Computed values

compound & symmetry & system & functional & remark & result \\
\hline
Ti$_2$Sn & P6$_3$/mmc, No. 194 & Pd$_{\mathrm{Sn}}$ center, 25% Pd substitution & HSE06 & - & average DOS within approximately ±0.4 eV of the Fermi level 0.830 states/eV per atom \\
TlTaF$_6$(110) surface & Fm$\bar{3}$m, No. 225 & 10.0 Å thick film & HSE06 & - & calculated E$_g$ 5.86 eV \\
ZrTaCoSi$_2$ & I$\bar{4}$m2, No. 119 & - & HSE06 & - & calculated E$_g$ 0.00 eV \\
Fe$_5$PtPdNi$_3$(010) surface & Amm2, No. 38 & 7.2 Å thick film & EAM (force field) & - & surface energy 1.91 J/m² \\
V3N2 & R-3c & (0001) surface, 4.7 Å film & r²SCAN & - & surface energy 2.86 J/m² \\
AgIn$_6$Au$_5$Sn$_3$ & P1, No. 1 & - & LDA & - & average DOS within approximately ±0.4 eV of the Fermi level 0.340 states/eV per atom \\
Mg$_5$AgIn$_4$(110) surface & P4/mmm, No. 123 & 9.2 Å thick film & r²SCAN & - & average DOS within approximately ±0.2 eV of the Fermi level 0.398 states/eV per atom \\
CoNi$_2$Cu(11$\bar{2}$0) surface & R$\bar{3}$m, No. 166 & 4.9 Å thick film & HSE06 & doubtful: the run may have ended in a false, metastable or unconverged electronic or spin state & net magnetic moment μ 1.00 Bohr magnetons per atom \\
HfZr$_2$ & P$\bar{6}$2m, No. 189 & - & MS0 & - & average DOS within approximately ±0.4 eV of the Fermi level 0.996 states/eV per atom \\
ScAgGa & P$\bar{6}$m2, No. 187 & neutral v$_{\mathrm{Sc}}$ center, calculated in a cell of 36 atoms & r²SCAN & - & average DOS within approximately ±0.4 eV of the Fermi level 0.528 states/eV per atom \\
ordered In$_{0.25}$Ga$_{0.75}$As & Amm2, No. 38 & - & HSE12s+SOC & doubtful: it includes the strain energy of another functional's geometry & ΔH$_{mix}$ relative to InAs (P42/mnm) and GaAs (P42/mnm) 19.12 meV per atom \\
Cu$_2$CoCrO$_4$ & C2/m, No. 12 & N$_{\mathrm{O}}$ center (next to 3 Co and 1 Cu), 1/16 substitution & HSE06 & - & calculated energy gap between occupied and unoccupied states 0.224 eV; largest atomic spin magnetic moment 2.825 μ_B \\